Calculated properties

crystal, system, theory, remark, "domain-wall motion barrier without the defect, for the same wall area [eV]"
Gd in place of Hf paired with a vacancy of O at the 180° domain wall on (010) in polar orthorhombic (Pca21) Hf0.5Zr0.5O2, "with the tetragonal pattern kept and the polar layers in register, cations ordered in planes that alternate along c, charge +1, defect at (0, 0, 0) and (0.25, -0.25, 0.25) of the non-polar parent's cell, 3-fold O site, one defect per 53 Å² of wall, wall moving with oxygen staying in its cation tetrahedron", r2SCAN on r2SCAN+rVV10 geometries, not checked against measurements, 0.158
Y_Hf–V_O pair at the 180° domain wall lying in the (010) plane of the polar o-phase (Pca2₁) of HfO₂, "with tetragonal displacements inverted across the wall and no slip of the polar layers, giving local Pbca order, defect associate of charge +1 occupying (0, 0, 0) and (-0.25, -0.25, 0.25) in reduced coordinates of the nonpolar parent, 3-fold oxygen site, 53 Å² of wall per associate, wall motion taking oxygen across the cation plane", LDA on r2SCAN+rVV10 geometries, not checked against measurements, 0.840
Sr(Zr) substitutional point defect at the 180° domain wall with (010) wall plane in FE orthorhombic Pca2_1 ZrO₂, "tetragonal motif maintained across the boundary, polar layers not offset, defect with charge -2 at (0, 0, 0) in the paraelectric parent cell, 54 Å² of boundary per defect, boundary motion via O ions shifting inside their own cation tetrahedra", r2SCAN on r2SCAN+rVV10 geometries, not checked against measurements, 0.056
Si on the Ga site at the 180° domain boundary on the (213̄0) plane in wurtzite GaN, "IDB*-type boundary kinked every 2½ cells, advancing by displacement of its kinks, defect in the +1 charge state, 87 Å² of wall per defect", HSE06 on r2SCAN+rVV10 geometries, not checked against measurements, 1.137